First-principles data

formula	symmetry	system	method	remark	result
calcium aluminum fluoride Ca$_2$AlF$_8$	#12	(100) facet, t$_{film}$ = 13.1 Å	r2SCAN+D3(BJ)-ATM	-	workfunction 7.84 eV
magnesium bismuth oxide Mg$_2$BiO$_4$	#141	neutral C at an interstitial site (C$_{\mathrm{i}}$), 28 atoms per supercell, pure elements as reference	hybrid DFT (HSE06)	doubtful: it includes the strain energy of another functional's geometry	ΔE$_f$ -1.21 eV
ScTi5Co6	Immm	neutral Sc-on-Co antisite (next to 6 Co, 1 Sc and 7 Ti), 24-atom cell	DFT (r2SCAN)	-	density of states within about 0.4 eV of the Fermi energy 0.695 states/eV per atom; spin polarisation of the electronic states near the Fermi level 32.72 %; net spin magnetisation per cell 6.494 μB; max. atomic spin moment m$_s$ 1.361 μB
vanadium molybdenum nitride VMoN$_2$	#187	vanadium-site Ta (Ta$_{\mathrm{V}}$), 1 out of 9	BEEF-vdW	doubtful: it includes the strain energy of another functional's geometry	substitutional energy 0.34 eV
Zr-Pt-Ag compound Zr$_4$PtAg	#123	-	PET-MAD-S 1.6 (machine-learned potential)	without LO-TO splitting	highest-frequency Γ mode without LO–TO splitting 216 cm-1
Pb$_4$Sn$_4$S$_4$TeSe$_3$	#8	-	hybrid DFT (HSE06)	doubtful: it includes the strain energy of another functional's geometry	mixing enthalpy with respect to R$\bar{3}$m PbSnSSe and R$\bar{3}$m PbSnSTe -2.175 meV/atom
Co-Ni-Cu-Al compound CoNi$_3$Cu$_2$Al$_6$	#38	neutral Ni vacancy defect (Vac$_{\mathrm{Ni}}$) (site 1 of 3), 24 atoms per supercell, pure elements as reference	DFT (PBEsol)	-	ΔE$_f$ 1.32 eV
lead cadmium tin selenide PbCdSn$_2$Se$_4$	#10	neutral Cd-on-Sn antisite defect (Cd$_{\mathrm{Sn}}$) (site 2 of 2), 32 atoms per supercell, pure elements as reference	DFT (PBEsol)	-	ΔE$_f$ -0.14 eV
Hf$_4$SiC$_2$	#11	neutral Hf vacancy defect (Vac$_{\mathrm{Hf}}$) (3-fold site), 28 atoms/cell	r2SCAN-L	-	density of states within about 0.4 eV of the Fermi energy 0.430 states/eV per atom
strontium lanthanum silver selenide SrLaAgSe$_3$	#12	La-site Y (Y$_{\mathrm{La}}$), 1 out of 6	SG4	-	calculated maximum bandgap in the neighbourhood of the Fermi energy 0.850 eV; calculated energy separation between the highest filled and lowest empty states 0.850 eV
BaI2O6	C2/c	(110) surface, 12.3 Å film	hybrid DFT (HSE06)	-	calculated minimum direct band gap 5.219 eV
iron boride FeB$_4$	#58	(001) facet, t$_{film}$ = 9.0 Å	DFT-LDA	-	density of states within about 0.2 eV of the Fermi energy 0.267 states/eV per atom; spin polarisation of the electronic states near the Fermi level -8.29 %; max. atomic spin moment m$_s$ 0.889 μB